Computed values

Sc2CuAgSn2S6 (space group Cm), [100] axis strained by +2%, remaining dimensions unchanged / HSE06 / calculated bandgap energy: 1.61 eV
GaY2Ag (space group Fm-3m), keeping the MgY2Ag lattice / r2SCAN / calculated bandgap energy: 0.00 eV
BaBi2O4 (space group Cmcm) / MACE-MPA-0 (machine-learned potential) / enthalpy of formation: -1.76 eV per atom
Na2TlPO4 (space group I-42m) / PBEsol (remark: doubtful; without LO-TO splitting) / highest optical phonon frequency at Γ: 956 cm^-1
TaAsO5 (space group P4/nmm), -3.6% [110] uniaxial strain / PBEsol / total energy per atom referenced to zero strain: 7.761 meV/atom / axial stress under uniaxial loading (tensile positive): -5.264 GPa
Pd3Se2 (space group R32) / vdW-DF / near-Fermi-level density of states (DOS, window half-width ≈ 0.4 eV): 0.518 states/eV per atom
HfNb2Mo3N6 (space group P312) / MACE-MPA-0 (machine-learned potential) / incompressibility: 344 GPa
NbMoAs2 (space group P3m1) / HSE06 / enthalpy of formation: -0.54 eV per atom
TaWN (space group P31m) / MACE-MPA-0 (machine-learned potential) / atomic volume: 13.0 A^3/atom
MoGaB4 (space group Immm) / PBEsol / incompressibility: 236 GPa
Mg4PdAl (space group I422) / LDA / atomic volume: 18.8 A^3/atom
LiZrRuAs (space group F-43m) / r2SCAN / calculated bandgap energy: 0.90 eV
TaNiGe2 (space group P4/mmm) / HISS (remark: doubtful: the cell is unstable against strain in DFT) / second-order elastic constant C11: 115.7 GPa / second-order elastic constant C12: 257.0 GPa / second-order elastic constant C13: 162.7 GPa / second-order elastic constant C33: 240.2 GPa / second-order elastic constant C44: 22.46 GPa
Ba2LaTaO6 (space group R-3) / r2SCAN+D3(BJ) (remark: without LO-TO splitting) / highest optical phonon frequency at Γ: 792 cm^-1
SrNbO3 (space group P4/mbm) / mBEEF (remark: doubtful: it includes the strain energy of another functional's geometry) / enthalpy of formation: -3.08 eV per atom
Heusler ZrNi2Al / HISS / calculated bandgap energy: 0.00 eV [measured: band gap 0 eV (Heusler, a metal, no gap)]
BaSrLuBiO6 (space group F-43m) / HSE06 / enthalpy of formation: -2.47 eV per atom
AgSn5 (space group Cmmm) / HSE06 (remark: doubtful: it relaxed to a cell whose proportions differ from the given one's by over 8%) / atomic volume: 25.6 A^3/atom
BiSeBr (space group R3m) / HSE06+D3(BJ) / atomic volume: 30.4 A^3/atom
Al2SiSe (space group I-42d) / r2SCAN / average electron effective mass: 0.36 m_0
Nb3In (space group Pm-3n), pressure: 12 GPa / HISS (remark: doubtful: differences from other cells or methods may come from unequal k-meshes, smearings or other settings) / near-Fermi-level density of states (DOS, window half-width ≈ 0.2 eV): 1.136 states/eV per atom
LaTeO3F (space group P-1) / r2SCAN / D_calc: 4.728 g cm⁻³ / mean nearest-neighbor separation: 2.027 Å / a: 4.633 Å / lattice parameter b: 6.933 Å / lattice parameter c: 7.397 Å / average nearest-neighbor distance around Te (CN = 3): 1.871 Å
ordered AlSiAs0.25P0.75 (space group Cm) / PBEsol (remark: doubtful) / average electron effective mass: 0.32 m_0
TiPt2In (space group P4/mmm) / LDA (remark: doubtful: it relaxed to a cell whose proportions differ from the given one's by over 8%) / near-Fermi-level density of states (DOS, window half-width ≈ 0.2 eV): 0.522 states/eV per atom / Fermi-surface average of vF: 3.804 10⁵ m/s